Computed values

| Crystal | Symmetry | Case | Method | Remark | Result |
|---|---|---|---|---|---|
| CuAu-I ordered InGaAs2 | P-4m2 | Zr on Ga's site, In and Ga in alternate (001) planes (the real alloy is mostly random), charge +1, atom: Ga with 4 As at 2.45 to 2.49 Å, 4.2 Å from the defect | PBEsol ΔSCF on r²SCAN geometries | such values missed their lab check, which had only other elements; one k-point can split like atoms by about 0.3 eV | core-level Ga 2p binding-energy shift (relative to the perfect crystal) 0.21 eV |
| gas-phase ligand exchange between MoCl5 and SiH2I2 to form MoCl4I and SiH2ClI | - | - | ωB97X-D3(BJ) | - | Mo-Cl distance (reacting bond in the first reactant) 2.28 Å; Mo-Cl Mayer bond order (reacting bond in the first reactant) 1.13; Hirshfeld charge on the Mo in the first reactant 0.65 e; Si-I distance (reacting bond in the second reactant) 2.41 Å; Si-I Mayer bond order (reacting bond in the second reactant) 1.18; Hirshfeld charge on the Si in the second reactant 0.24 e |
| clean (-111) surface of monoclinic ZrO2 | - | ordered monolayer of the thiol C6H6S (R-SH → RS* + H*, R = phenyl, H* on a surface anion), molecules packed at 2.25 per nm², 1 to a cell | rev-vdW-DF2 | not checked against measurements | reaction energy per molecule (from the uncoated surface and the gas, negative if favourable) -1.90 eV; reaction energy per area (from the uncoated surface and the gas, negative if favourable) -4.3 eV/nm² |
| the reaction Ru(cyclo[CH2CHCHCHCHCH])* → Ru* + cyclo[CH2CHCHCHCHCH]* on Al-terminated RuAl(100) | - | - | harmonic transition-state theory on optB88-vdW//rev-vdW-DF2 | the same calculation in rev-vdW-DF2 missed its lab check on barriers; DFT didn't follow the whole path | log10 of the forward rate constant in s⁻¹ (200 °C) -9.8; log10 of the forward rate constant in s⁻¹ (300 °C) -6.2; log10 of the forward rate constant in s⁻¹ (400 °C) -3.6; log10 of the backward rate constant in s⁻¹ (300 °C, per site at unit coverages) -0.4 |
| wurtzite GaN with Zn on 8.33% of the cation sites and Sn on 8.33% of the cation sites | - | stress-free, one quasi-random Ga40Zn4Sn4N48 cell | r²SCAN+rVV10 | not checked against measurements | longitudinal sound speed along c at open circuit 7.75 km/s |
| an isolated pair of neutral I and Pt atoms | - | lowest electronic state found, relative to the separate atoms | scalar-relativistic Hartree-Fock | not checked against measurements | interaction energy (0.9 Å apart) 538.2 eV; interaction energy (1 Å apart) 343.5 eV; interaction energy (1.1 Å apart) 219.7 eV |
| bare (101)-oriented anatase TiO2 substrate | - | ordered monolayer of the carboxylic acid C19H38O2 (R-COOH → RCOO* + H*, R = octadecyl, H* on a surface anion), molecules packed at 2.58 per nm², 1 to a cell | optB88-vdW on rev-vdW-DF2 geometries | this kind of calculation missed its lab check; such changes were mostly too negative | change in work function on coating (the step in the vacuum level, with no band bending) -1.07 eV |
| antipolar orthorhombic (Pbca) ZrO2 with Sc on 6.25% of the cation sites and Ta on 6.25% of the cation sites | - | stress-free, one quasi-random Zr28Sc2Ta2O64 cell | r²SCAN+rVV10 | not checked against measurements | energy relative to the polar Pca21 phase -12.9 meV per formula unit |
| elemental silicon | - | Co at a substitutional site, total magnetic moment 1 μB for q = 0 and 2 μB for q = -1 | DD-r²SCAN | may be a broken-symmetry spin state; such values missed their lab check | emission width at 0 K (electron capture at charge 0) 0.11 eV; emission width at 0 K (hole capture at charge -1) 0.10 eV |
| SiH3* → SiH2* + H* step on the Si-terminated RhSi(011) slab (MnP prototype, axes b < a < c) | - | - | optB88-vdW//rev-vdW-DF2 | the same calculation in rev-vdW-DF2 missed its lab check | activation barrier from the adsorbed reactant 0.19 eV |
| gas-phase dissociation SeH(NHMe) → Se(NHMe) + H | - | - | ωB97M-V//ωB97X-D3(BJ) | not checked against measurements | bond dissociation energy at 0 K 2.74 eV |
| transition state for the gas-phase abstraction reaction MoI4 + H → MoI3 + HI | - | quartet path | ωB97X-D3(BJ) | - | magnitude of the imaginary frequency 127 cm-1; Mo-H distance (additional bond between the two reactants) 1.84 Å; Mo-H Mayer bond order (additional bond between the two reactants) 0.42; total Hirshfeld charge on the first reactant's atoms -0.02 e; net spin population on the first reactant's atoms 2.93 |